DFT results

Within r²SCAN, Ba3Ir4Sn4 (I-43m) is found to have a resistivity temperature coefficient α at room temperature of 0.35 % per K, a specific electrical resistance at 77 K of 16 micro-ohm cm, a ρ_wire (8 nm, 300 K, best of three axes) of 120 micro-ohm cm, an electronic mean free path λ at room temperature weighted by contribution to the current of 4.2 nm, a Drude lifetime τD at room temperature of 9.5 fs and an electron thermal conductivity ke at room temperature (WF law) of 9.2 W m⁻¹ K⁻¹.
Within r²SCAN, YAg2In (Fm-3m) is found to have a resistivity temperature coefficient α at room temperature of 0.34 % per K, a specific electrical resistance at 77 K of 4.6 micro-ohm cm, a ρ_wire (8 nm, 300 K, best of three axes) of 37 micro-ohm cm, an electronic mean free path λ at room temperature weighted by contribution to the current of 8.2 nm, a Drude lifetime τD at room temperature of 9.8 fs and an electron thermal conductivity ke at room temperature (WF law) of 35 W m⁻¹ K⁻¹.
Within r²SCAN, Zr9O2N4 (P-3c1) is found to have a resistivity temperature coefficient α at room temperature of 0.41 % per K, a specific electrical resistance at 77 K of 6.4 micro-ohm cm, a ρ_wire (8 nm, 300 K, best of three axes) of 62 micro-ohm cm, an electronic mean free path λ at room temperature weighted by contribution to the current of 3.9 nm, a Drude lifetime τD at room temperature of 10 fs and an electron thermal conductivity ke at room temperature (WF law) of 12 W m⁻¹ K⁻¹.
SrYPt2As2 (P63/mmc) was studied in PBEsol with spin–orbit coupling, where its resistivity temperature coefficient α at room temperature equals 0.35 % per K, its specific electrical resistance at 77 K equals 7.9 micro-ohm cm, its ρ_wire (8 nm, 300 K, best of three axes) equals 40 micro-ohm cm, its electronic mean free path λ at room temperature weighted by contribution to the current equals 5.4 nm, its Drude lifetime τD at room temperature equals 9.2 fs and its electron thermal conductivity ke at room temperature (WF law) equals 19 W m⁻¹ K⁻¹.
Within r²SCAN, Nb3S2 (I4/mmm) is found to have a resistivity temperature coefficient α at room temperature of 0.37 % per K, a specific electrical resistance at 77 K of 4.3 micro-ohm cm, a ρ_wire (8 nm, 300 K, best of three axes) of 35 micro-ohm cm, an electronic mean free path λ at room temperature weighted by contribution to the current of 5.5 nm, a Drude lifetime τD at room temperature of 8.7 fs and an electron thermal conductivity ke at room temperature (WF law) of 23 W m⁻¹ K⁻¹.
Sn2Se3 (P-3m1) was studied in r²SCAN, where its resistivity temperature coefficient α at room temperature equals 0.34 % per K, its specific electrical resistance at 77 K equals 26 micro-ohm cm, its ρ_wire (8 nm, 300 K, best of three axes) equals 140 micro-ohm cm, its electronic mean free path λ at room temperature weighted by contribution to the current equals 3.8 nm, its Drude lifetime τD at room temperature equals 6.0 fs and its electron thermal conductivity ke at room temperature (WF law) equals 6.0 W m⁻¹ K⁻¹.
Within r²SCAN, ScCuGe (P-62m) is found to have a resistivity temperature coefficient α at room temperature of 0.38 % per K, a specific electrical resistance at 77 K of 5.2 micro-ohm cm, a ρ_wire (8 nm, 300 K, best of three axes) of 44 micro-ohm cm, an electronic mean free path λ at room temperature weighted by contribution to the current of 15 nm, a Drude lifetime τD at room temperature of 37 fs and an electron thermal conductivity ke at room temperature (WF law) of 19 W m⁻¹ K⁻¹.
BaPdSi3 (I4mm) was studied in r²SCAN, where its resistivity temperature coefficient α at room temperature equals 0.38 % per K, its specific electrical resistance at 77 K equals 3.4 micro-ohm cm, its ρ_wire (8 nm, 300 K, best of three axes) equals 34 micro-ohm cm, its electronic mean free path λ at room temperature weighted by contribution to the current equals 6.4 nm, its Drude lifetime τD at room temperature equals 7.6 fs and its electron thermal conductivity ke at room temperature (WF law) equals 28 W m⁻¹ K⁻¹.
Within PBEsol with spin–orbit coupling, NiAs-type NiBi is found to have a resistivity temperature coefficient α at room temperature of 0.35 % per K, a specific electrical resistance at 77 K of 2.4 micro-ohm cm, a ρ_wire (8 nm, 300 K, best of three axes) of 24 micro-ohm cm, an electronic mean free path λ at room temperature weighted by contribution to the current of 8.7 nm, a Drude lifetime τD at room temperature of 12 fs and an electron thermal conductivity ke at room temperature (WF law) of 57 W m⁻¹ K⁻¹.
Within r²SCAN, 1T-IrTe2 is found to have a resistivity temperature coefficient α at room temperature of 0.35 % per K, a specific electrical resistance at 77 K of 9.2 micro-ohm cm, a ρ_wire (8 nm, 300 K, best of three axes) of 53 micro-ohm cm, an electronic mean free path λ at room temperature weighted by contribution to the current of 3.7 nm, a Drude lifetime τD at room temperature of 4.8 fs and an electron thermal conductivity ke at room temperature (WF law) of 16 W m⁻¹ K⁻¹.
Mg6Al7 (R-3m) was studied in r²SCAN, where its resistivity temperature coefficient α at room temperature equals 0.38 % per K, its specific electrical resistance at 77 K equals 1.2 micro-ohm cm, its ρ_wire (8 nm, 300 K, best of three axes) equals 18 micro-ohm cm, its electronic mean free path λ at room temperature weighted by contribution to the current equals 12 nm, its Drude lifetime τD at room temperature equals 12 fs and its electron thermal conductivity ke at room temperature (WF law) equals 76 W m⁻¹ K⁻¹.
B2 TiOs was studied in PBEsol with spin–orbit coupling, where its resistivity temperature coefficient α at room temperature equals 0.40 % per K, its specific electrical resistance at 77 K equals 0.43 micro-ohm cm, its ρ_wire (8 nm, 300 K, best of three axes) equals 31 micro-ohm cm, its electronic mean free path λ at room temperature weighted by contribution to the current equals 50 nm, its Drude lifetime τD at room temperature equals 56 fs and its electron thermal conductivity ke at room temperature (WF law) equals 160 W m⁻¹ K⁻¹.